DFT (r2SCAN) predicts that Nb2W [I4/mmm] has a minimum niobium–tungsten bond distance d_min of 2.79 angstrom.
r2SCAN+U predicts that MnO4Sb [Pnc2] has a minimum antimony–oxygen bond distance d_min of 1.94 angstrom and a minimum manganese–oxygen bond distance d_min of 1.99 angstrom.
r2SCAN+U gives Fe7O48P12W [P1] a minimum phosphorus–oxygen bond distance d_min of 1.51 angstrom, a minimum tungsten–oxygen bond distance d_min of 1.89 angstrom and a minimum iron–oxygen bond distance d_min of 1.92 angstrom.
DFT (r2SCAN) gives BaBiO3 [C2/m] a minimum bismuth–oxygen bond distance d_min of 2.06 angstrom and a minimum barium–oxygen bond distance d_min of 2.60 angstrom.
DFT (r2SCAN) predicts that F5RuTl [C2/c] has a minimum ruthenium–fluorine bond distance d_min of 1.88 angstrom and a minimum thallium–fluorine bond distance d_min of 2.67 angstrom.
DFT (r2SCAN) predicts that CaMnSi [P4/nmm] has a minimum manganese–silicon bond distance d_min of 2.57 angstrom and a minimum calcium–silicon bond distance d_min of 3.09 angstrom.
DFT (r2SCAN) gives BeCsH4K [Cmcm] a minimum beryllium–hydrogen bond distance d_min of 1.43 angstrom, a minimum potassium–hydrogen bond distance d_min of 2.71 angstrom and a minimum cesium–hydrogen bond distance d_min of 2.96 angstrom.
DFT (r2SCAN) predicts that Y2Zn5Sn [Cmcm] has a first-neighbor distance r(Zn–Zn) of 2.48 angstrom, a minimum zinc–tin bond distance d_min of 2.61 angstrom and a minimum yttrium–zinc bond distance d_min of 3.03 angstrom.